{"compound": "MgVI4", "system": "neutral I-on-vanadium antisite defect in a sheet, 36-atom cell, from the pure elements", "method": "r2SCAN+D3(BJ)", "remark": "doubtful: it includes the strain energy of another functional's geometry", "ΔE_f [eV]": 4.00}